* InCu$_{5}$ (#65): EV93 density of states within about 0.2 eV of the Fermi energy 0.315 states/eV per atom
* Ti$_{3}$WC$_{4}$(100) (#139), film 4.3 angstroms in thickness: HSE12s workfunction 3.46 eV
* PbSiGe$_{6}$ (#82): vdW-DF3-opt1 density of states within about 0.4 eV of the Fermi energy 0.075 states/eV per atom
* ZrICl (#12): HSE06+D3 cell parameter a 15.17 Å, cell parameter along the b axis 3.548 Å, lattice constant c 6.385 Å, crystallographic density D$_{x}$ 5.121 g/cm3, nearest-neighbor distance averaged over all atoms 2.739 Å, angle between the a and c axes of the conventional cell 106.8 °
* Sc2Ir3Zn (P-3m1), (11-20) surface, 13.3 Å film: DFT-PBEsol calculated band-gap energy 0.00 eV
* InCuAu$_{3}$, thin film exposing the (100) face, thickness t ≈ 8 Å (ordered-cell indices), Sn substitution at the outermost In sites: vdW-DF3-opt1 density of states within about 0.2 eV of the Fermi energy 0.412 states/eV per atom
* Sc$_{5}$CN$_{4}$ (#87): TM density of states within about 0.4 eV of the Fermi energy 0.292 states/eV per atom
* blue gold (In$_{2}$Au), (311) face, film 7.9 angstroms in thickness: PET-OMat-S (machine-learned potential) surface energy γ 0.61 J/m²
* W$_{5}$Nb$_{2}$ (#166): mBEEF density of states within about 0.2 eV of the Fermi energy 0.406 states/eV per atom
* stannite HgCu$_{2}$GeS$_{4}$, As substitutional on Hg (As$_{\mathrm{Hg}}$), site fraction 1/4: DFT (r2SCAN) (remark: doubtful) cell spin magnetic moment 0.185 μB, largest atomic spin magnetic moment 0.065 μB
* ordered Ga$_{0.625}$Al$_{0.375}$N (#160), Eu substitutional on Al (Eu$_{\mathrm{Al}}$) (site 2 of 3), doped with 11.1% europium: DFT-PBEsol cell parameter a 3.179 Å, lattice constant c 62.13 Å, mean dopant-site bond length (CN = 4) 2.236 Å, change in cell volume per atom 2.595 %
* AlCu$_{2}$Co$_{2}$(10-11) (#166), film 4.4 angstroms in thickness: hybrid DFT (HSE06) density of states within about 0.2 eV of the Fermi energy 0.246 states/eV per atom, degree of spin polarisation around E$_{F}$ 6.63 %, largest atomic spin magnetic moment 1.968 μB